DFT results

| Crystal | Space group | Functional | Formation energy per atom [eV per atom] |
|---|---|---|---|
| C8H4ClNO2 | Pna21 | r2SCAN+rVV10 | -0.2 |